At the r²SCAN level, Zn3Ga2Se6 (R3) shows a frequency of the highest polar LO mode of 271 cm⁻¹. At the HSE06+SOC level, BaCaMgBi2 (Cmc2_1) shows a n_i at room temperature of 3.8e+17 cm^-3, a n_i at 600 K of 3.4e+18 cm^-3 and a n_i at 900 K of 1e+19 cm^-3. At the r²SCAN level, Ti3Se (Cmcm) shows a Ti–Se nearest-neighbor distance of 2.57 Å. At the r²SCAN level, cubic perovskite rubidium cadmium fluoride shows a Cd–F nearest-neighbor distance of 2.21 Å and a Rb–F nearest-neighbor distance of 3.12 Å. According to r2SCAN and r2SCAN+rVV10, wurtzite lithium iodide has a largest component of the Pockels tensor of 1.29 pm/V, a largest product of the cubed refractive index and the Pockels coefficient of 7.01 pm/V and a highest n³r normalized by the relative permittivity in the field direction of 1.43 pm/V. According to r2SCAN+rVV10 and r2SCAN, Pd3P2Se6S2 (P-3m1) has a mean longitudinal optical phonon energy of 36 meV. According to r²SCAN, Ca3Ga5 (Cmcm) has an average self-force constant of Ca of 65 N/m and an average self-force constant of Ga of 84 N/m. According to HSE06+SOC, hole transport in lithium hexafluorophosphate (LiPF6) (R-3) (remark: The holes are so heavy that they may hop rather than move in bands, which the calculation assumes) has a 600 K Seebeck coefficient when doped to 1e+18 carriers per cubic centimeter of 942 μV K⁻¹, a 600 K Seebeck coefficient when doped to 1e+19 carriers per cubic centimeter of 744 μV K⁻¹, a 600 K Seebeck coefficient when doped to 1e+20 carriers per cubic centimeter of 545 μV K⁻¹ and a 600 K Seebeck coefficient when doped to 1e+21 carriers per cubic centimeter of 346 μV K⁻¹. At the r²SCAN level, Mo5Ge3C (P6_3/mcm) shows a pressure coefficient of the highest-frequency mode of 3.5 cm-1/GPa, a mode Grüneisen parameter γ of the highest optical phonon of 1.16, a min. Grüneisen γ (modes ≥ 50 cm-1) of 1.07 and a K of 225 GPa. According to r²SCAN, the Co 2p XPS peak of TaCo3 (R-3m) (reference: CoTe2, in space group 164) has a binding energy relative to the Fermi level of 778.03 eV, a core-level shift of -0.03 eV, an initial-state contribution to the binding energy shift of 0.32 eV and a screening correction to the initial-state core-level shift of -0.35 eV. At the r2SCAN+rVV10 level, BaAsSe3 (P2_1/c) (at a temperature of 300 K) shows a median mean free path of heat carriers of 26 nm, a v_median of heat-carrying phonons of 1.5 km/s and a median lifetime of heat-carrying phonons of 14 ps. At the r2SCAN+SOC level, hole transport in L12 scandium trialuminide (remark: The undoped crystal's own electrons and holes change the coefficient by 10 μV/K or more up to 10²¹ per cm³ at 300 K, up to 10²¹ at 600 K and up to 10²¹ at 900 K, and the second set's often at heavier doping and lower temperature too. Those values hang on the overlap, and on giving electrons and holes the same relaxation time. r2SCAN can close a real gap. HSE06 gives these bands no gap) shows a 600 K Seebeck coefficient when doped to 1e+18 carriers per cubic centimeter of 2 μV K⁻¹, a 600 K Seebeck coefficient when doped to 1e+19 carriers per cubic centimeter of 2 μV K⁻¹, a 600 K Seebeck coefficient when doped to 1e+20 carriers per cubic centimeter of 2 μV K⁻¹ and a 600 K Seebeck coefficient when doped to 1e+21 carriers per cubic centimeter of 1 μV K⁻¹.